Calculated properties

| compound | space group | system | method | remark | result |
|---|---|---|---|---|---|
| N1 Sn1 Zr3 | Cmcm | P substitutional on N (P_N), 1/6 substitution | HSE06 hybrid DFT | - | mean density of states in a window of roughly ±0.4 eV centred on EF 0.377 states/eV per atom |
| (110) zircon-type LuCrO₄ surface | - | t_film = 7.4 Å | GGA-PBEsol | - | vacuum work function 4.9 eV |
| Ir7 V1 | Fm-3m | neutral vanadium antisite on the Ir site (next to 10 Ir and 2 V), Ir-rich limit, 32-atom supercell | HSE06 hybrid DFT | doubtful: it includes the strain energy of another functional's geometry | formation enthalpy 1.3 eV |
| Co2 Ni1 Pd1 Pt2 | P4mm | Ru substitutional on Co (Ru_Co) (next to 4 Co and 8 Pt), 12.5% Ru doping | optB88-vdW | - | mean density of states in a window of roughly ±0.4 eV centred on EF 1.287 states/eV per atom; spin polarization P close to the Fermi level -45.17 %; total spin magnetic moment of the cell 18.81 μ_B; largest atomic spin magnetic moment 1.869 μ_B |
| Co2ZnSn4 | R-3m | neutral Zn-on-Sn antisite (9-fold site), 28-atom cell, from the pure elements | r2SCAN meta-GGA | - | formation enthalpy 0.6 eV |
| Co3Ni8 | C2/m | - | EAM (force field) | - | frequency of the lowest Γ-point optical mode (negative values denote imaginary frequencies) 108.2 cm-1 |
| HfZr2Ti5N8 | R3m | - | OFR2 | doubtful: it includes the strain energy of another functional's geometry | formation enthalpy -1.9 eV atom⁻¹ |
| IrNi3CuAl5 | P4mm | (110) surface, 8.2 Å film | HISS | - | vacuum work function 4.9 eV |
| AgZnGaS3 | P1 | - | HSE06 hybrid DFT | - | strong optical absorption onset E_onset at 10 μm⁻¹ 3.805 eV; reflectance (589 nm) 19.21 %; real refractive index (589 nm) 2.561; imaginary part of the refractive index at 589 nm 0.019; real refractive index (193 nm) 2.705; imaginary part of the refractive index at 193 nm 1.382 |
| In1 N1 Zr2 | Cmcm | - | HSE06 hybrid DFT | doubtful: it includes the strain energy of another functional's geometry | formation enthalpy -1.1 eV atom⁻¹ |
| YNiAu | P21/c | (001) surface, 13.7 Å film | HSE06 hybrid DFT | - | vacuum work function 3.7 eV |
| Nb2 S2 Te1 | Cm | - | GGA-PBEsol | - | calculated bandgap energy 0.0 eV |
| (100) Au1 P1 Sr1 surface | Immm | t_film = 4.3 Å | GGA-PBEsol | - | valence band maximum below the vacuum level 3.8 eV |
| Al2 As2 In1 Sb1 | P3m1 | neutral missing Sb atom (V_Sb) (next to 4 In), vs. pure elements, 48 atoms/cell | r2SCAN+rVV10 | doubtful | formation enthalpy 0.7 eV |
| Ca3Mg2Ag | C2/m | - | DFT-LDA | - | mean density of states in a window of roughly ±0.4 eV centred on EF 0.762 states/eV per atom |
| tantalum disulfide | R-3m | Mg substitutional on Ta (Mg_Ta), 1/8 substitution | rVV10 | doubtful | mean density of states in a window of roughly ±0.4 eV centred on EF 0.384 states/eV per atom |
| Ag3 Au4 | Immm | - | PET-OMAD-S (machine-learned potential) | without LO-TO splitting | highest-frequency Γ mode without LO–TO splitting 152 cm-1 |
| B2 PdAl | Pm-3m | W substituting for Pd, 1 in 16 | r2SCAN meta-GGA | - | mean density of states in a window of roughly ±0.4 eV centred on EF 0.337 states/eV per atom |
| Hf5Cr3Zn4N4 | Cm | - | GGA-PBEsol | - | calculated bandgap energy 0.0 eV |
| InGaAlSb3 | P3m1 | Ge substituting for In (site 1 of 2), 1 in 6 | GGA-PBEsol | doubtful | substitution energy E_sub 0.6 eV |
| NaAgC2 | P4/mmm | neutral Ag interstitial, 32-atom cell | HSE06 hybrid DFT | doubtful | total spin magnetic moment of the cell 0.000 μ_B; largest atomic spin magnetic moment 0.000 μ_B |
| Al2 Se6 Zn3 | R3 | - | optB86b-vdW | - | calculated largest eigenvalue gap in the neighborhood of the Fermi level 1.747 eV; calculated HOMO-LUMO energy gap ΔEHL 1.747 eV |
| HfCrFeAl | F-43m | - | MS-PBEl | - | largest atomic spin magnetic moment 3.241 μ_B |
| strontium oxide | - | film, in (10-11) orientation,, thickness ~15 Å, S replacing the outermost O atoms | HSE12 | - | CBM depth below vacuum 4.9 eV |
| Co1 Cr16 Ni1 | C2/m | - | BEEF-vdW | doubtful: it includes the strain energy of another functional's geometry | mixing enthalpy with respect to I4/mmm Cr₈Co and I4/mmm Cr₈Ni -0.360 meV/atom |
| (100) Ru2 Si2 Yb1 surface | I4/mmm | t_film = 4.1 Å | r2SCAN meta-GGA | doubtful | mean density of states in a window of roughly ±0.2 eV centred on EF 1.243 states/eV per atom |
| O5 Sr2 Zn3 | Immm | - | MACE-MPA-0 (machine-learned potential) | - | formation enthalpy -2.0 eV atom⁻¹ |
| ordered ScTe₀.₅S₀.₅ | R3m | - | PET-OMAD-S (machine-learned potential) | without LO-TO splitting | highest-frequency Γ mode without LO–TO splitting 335 cm-1 |
| Hf1 Mg2 Pd9 | P4/mmm | In substitutional on Mg (In_Mg), 1/4 substitution | HSE06 hybrid DFT | - | substitution energy E_sub -0.2 eV |
| As4 B1 Ga3 | P3m1 | neutral missing B atom (V_B), 32 atoms/cell | GGA-PBEsol | - | mean density of states in a window of roughly ±0.4 eV centred on EF 0.177 states/eV per atom |
| Co1 Fe2 Ni8 Pt1 | P2/m | Mo substitutional on Fe (Mo_Fe), 1/4 substitution | HISS | - | mean density of states in a window of roughly ±0.4 eV centred on EF 0.270 states/eV per atom; spin polarization P close to the Fermi level -6.67 %; total spin magnetic moment of the cell 29.39 μ_B; largest atomic spin magnetic moment 3.439 μ_B |
| (110) Al1 Co1 Mn2 surface | P4mm | t_film = 8.0 Å | r2SCAN meta-GGA | doubtful: a reported test of magnetic order or of stability may not show what is said of it | magnetic moment per atom 2.1 μ_B/atom |